Simulation summary

| formula | case | functional | remark | ΔG‡ at 25 °C (maximum rise in G from the reactants or any prior minimum) [kJ/mol] |
|---|---|---|---|---|
| aqueous cleavage of the Si-H bond of SiH-H on an edge of a ten-atom cage cut from silicon and capped with H, as on a (100) face (a cluster model of silicon) by OH⁻ with N(CH3)4⁺ | associative alternative to the most favorable pathway found, 1 M etchant as a preformed complex, 3 added explicit waters | ωB97M-V/C-PCM//B3LYP-D4 | this method missed its lab check | 63.1 |